DFT results

[r2SCAN] ScRuC2 (P4/nmm): lowest optical phonon frequency at Γ (imaginary shown as negative) = 84.12 cm⁻¹
[MACE-MPA-0 (machine-learned potential)] Co7Ni (P-6m2, No. 187): lowest optical phonon frequency at Γ (imaginary shown as negative) = 124.3 cm⁻¹
[PET-OMat-S+D3(BJ) (machine-learned potential)] C3S8 (P-1, No. 2), under an applied pressure of 4.5 GPa: lowest optical phonon frequency at Γ (imaginary shown as negative) = 56.64 cm⁻¹
[PET-MAD-S 1.6+D3(BJ) (machine-learned potential)] C4H3IN2 (Pnma, No. 62): lowest optical phonon frequency at Γ (imaginary shown as negative) = 28.46 cm⁻¹
[SevenNet-l3i5 (machine-learned potential)] Ba2Cu2NiO2Se2 (I4/mmm, No. 139): lowest optical phonon frequency at Γ (imaginary shown as negative) = 45.42 cm⁻¹
[MACE-MPA-0 (machine-learned potential)] Ba3CdO4 (Cmmm, No. 65): lowest optical phonon frequency at Γ (imaginary shown as negative) = -108.8 cm⁻¹
[PET-MAD-S 1.6 (machine-learned potential)] LaNa2S4Y (I-4m2, No. 119): lowest optical phonon frequency at Γ (imaginary shown as negative) = 90.29 cm⁻¹
[SevenNet-l3i5 (machine-learned potential)] O6Pb3Se (R-3, No. 148): lowest optical phonon frequency at Γ (imaginary shown as negative) = 66.37 cm⁻¹
[SevenNet-0 (machine-learned potential)] N6Sb4Se (Pnnm, No. 58): lowest optical phonon frequency at Γ (imaginary shown as negative) = -44.69 cm⁻¹
[PBEsol] Cu2NiTi (P4/nmm, No. 129): lowest optical phonon frequency at Γ (imaginary shown as negative) = 95.99 cm⁻¹
[HSE06] C2Lu3 (P-3m1, No. 164): lowest optical phonon frequency at Γ (imaginary shown as negative) = 68.31 cm⁻¹
[SevenNet-l3i5 (machine-learned potential)] AlInMn2N (P4/mmm, No. 123): lowest optical phonon frequency at Γ (imaginary shown as negative) = 83.00 cm⁻¹
[HISS] ClLaNiO6 (P312, No. 149) (remark: not the ground state): lowest optical phonon frequency at Γ (imaginary shown as negative) = 119.3 cm⁻¹
[EAM (force field)] Mg2ZrAu (I4/mmm) (remark: doubtful: it relaxed to a cell whose proportions differ from the given one's by over 8%): lowest optical phonon frequency at Γ (imaginary shown as negative) = 58.05 cm⁻¹
[rVV10] C14H16N2O6 (P-1): lowest optical phonon frequency at Γ (imaginary shown as negative) = 57.49 cm⁻¹
[rVV10] C6H4BClF3AsO2 (C2/c, No. 15): lowest optical phonon frequency at Γ (imaginary shown as negative) = 15.98 cm⁻¹
[HSE06] MgCl2, sheet: lowest optical phonon frequency at Γ (imaginary shown as negative) = 154.9 cm⁻¹
[BLYP] AgBN4Si4 (P-43m, No. 215): lowest optical phonon frequency at Γ (imaginary shown as negative) = -28.10 cm⁻¹
[MACE-MPA-0 (machine-learned potential)] Fe5Ta3 (R32, No. 155): lowest optical phonon frequency at Γ (imaginary shown as negative) = 72.06 cm⁻¹
[SevenNet-0 (machine-learned potential)] AgAsBaS4 (I-4, No. 82): lowest optical phonon frequency at Γ (imaginary shown as negative) = 14.81 cm⁻¹
[PET-OMat-S (machine-learned potential)] Al4MoNiRu2 (P4mm, No. 99): lowest optical phonon frequency at Γ (imaginary shown as negative) = 98.69 cm⁻¹
[PBEsol] P4ScZr (P6/mmm, No. 191): lowest optical phonon frequency at Γ (imaginary shown as negative) = 64.92 cm⁻¹
[PBEsol+D3(BJ)] Be3PbS4 (P-43m, No. 215): lowest optical phonon frequency at Γ (imaginary shown as negative) = 85.41 cm⁻¹
[PBEsol] In2MoO6 (I-42m, No. 121): lowest optical phonon frequency at Γ (imaginary shown as negative) = 76.95 cm⁻¹
[PET-OMat-S (machine-learned potential)] Cu5In2 (Cccm, No. 66): lowest optical phonon frequency at Γ (imaginary shown as negative) = 32.48 cm⁻¹
[r2SCAN+D3(BJ)] C5H5BrClN (Pca21, No. 29), under an applied pressure of 1 GPa: lowest optical phonon frequency at Γ (imaginary shown as negative) = 12.20 cm⁻¹
[PBEsol] K4Mg2SiSn (Amm2, No. 38): lowest optical phonon frequency at Γ (imaginary shown as negative) = 61.60 cm⁻¹
[SevenNet-l3i5 (machine-learned potential)] MgIr2Sn2 (P-3m1): lowest optical phonon frequency at Γ (imaginary shown as negative) = 66.85 cm⁻¹
[EAM (force field)] Co3CuTaTi (R3m, No. 160): lowest optical phonon frequency at Γ (imaginary shown as negative) = 59.75 cm⁻¹
[PET-OMat-S+D3(BJ) (machine-learned potential)] HSbSe2 (C2/m): lowest optical phonon frequency at Γ (imaginary shown as negative) = 42.88 cm⁻¹
[MACE-MPA-0 (machine-learned potential)] Cd5Be3S7Te (Cm): lowest optical phonon frequency at Γ (imaginary shown as negative) = 41.82 cm⁻¹
[r2SCAN+D3(BJ)] C2H12Ga2N2 (P21/c, No. 14), under an applied pressure of 2 GPa: lowest optical phonon frequency at Γ (imaginary shown as negative) = 45.36 cm⁻¹